First-principles data

1T-TiSe2 (P-3m1), Hf substituting for Ti, 11.1% Hf | HSE06+D3(BJ) | electronic DOS in a window of about ±0.4 eV centered on the Fermi energy 0.158 states/eV per atom
IrV₉(110) (C2/m, monoclinic), 7.9 Å film | PET-OMAD-S (machine-learned potential) | surface energy σ 2.88 J m⁻²
AlAu₈ (I4/mmm, tetragonal) | vdW-DF2 | mean atomic volume 20.0 Å3/atom
Al₂B₂Fe₃(110) (Cmmm, orthorhombic), 11.4 Å film | HSE | net spin moment 0.77 μB per atom
Ge₈MoV₃ (Immm, orthorhombic) | PET-OMAD-S (machine-learned potential) | enthalpy of formation -0.22 eV per atom
Br₂HK(100) (I4/mcm, tetragonal), 7.3 Å film | HISS+SOC | ionization energy 7.89 eV
ordered In₀.₈Ga₀.₂N (I4̄, tetragonal), nitrogen-site silicon (SiN) (next to 4 In), 1 in 15 | r²SCAN | net spin magnetic moment per cell 1.074 μ_B | largest atomic spin magnetic moment 0.255 μ_B
IrMoNbZr (F4̄3m, cubic) | r²SCAN | electronic DOS in a window of about ±0.4 eV centered on the Fermi energy 0.447 states/eV per atom
Al₂BaTe₄(101) (P4/nbm, tetragonal), 13.1 Å film | WC | ionization energy 5.13 eV
NiSi₄Ti (C2/m, monoclinic), neutral nickel-on-silicon antisite defect (NiSi) (next to 3 Si and 4 Ti), 36-atom cell | BEEF-vdW | electronic DOS in a window of about ±0.4 eV centered on the Fermi energy 0.410 states/eV per atom
Cl₃SnTl (R3c, rhombohedral), tin-site indium (InSn), 1 in 6 | r2SCAN0 | calculated widest band gap in the vicinity of the Fermi level 1.106 eV
LaO₂SbY (I4mm, tetragonal), neutral lanthanum-on-yttrium antisite defect (LaY), 25-atom cell, from the pure elements | GGA-PBEsol | defect formation energy 0.07 eV